Simulation summary

trigonal tellurium, Cu in an interstitial position (Cu_i), chemical potentials referenced to the elemental phases by HSE06 (remark: an unsure finite-size correction; a lower state may be missing; not checked against measurements) → defect formation energy E^f for a mid-gap Fermi level 0.49 eV, charge-state +1 formation energy (EF at the VB maximum) 0.18 eV
a-InZnO (In:Zn = 1:1), O atom (bonded to 2 In and 2 Zn at 1.88 to 2.26 Å), quenched structure 7, no defects by HSE06 on r2SCAN geometries (remark: such values missed their lab check; a learned potential made the glass) → nuclear quadrupole coupling constant C_Q of ¹⁷O 2.39 MHz